Simulation summary

free-standing (110) film of 10 cation layers cut from zinc blende (F-43m) GaN, indexing cell 4.5 × 4.5 × 4.5 Å, surface cell 2×2, H2O coverage per face: 6 per 57 Å² by r2SCAN+rVV10 (remark: not checked against measurements) -> mean bond length of NH bound to 3 cations (at the surface) 1.93 Å, mean Bader charge of NH bound to 3 cations (at the surface) -1.06 e, mean Bader charge of NH3 bound to no cations (at the surface) 0.04 e, mean bond length of NH3 bound to 1 cation (at the surface) 2.10 Å, mean Bader charge of NH3 bound to 1 cation (at the surface) 0.11 e, mean bond length of O bound to 3 cations (at the surface) 1.91 Å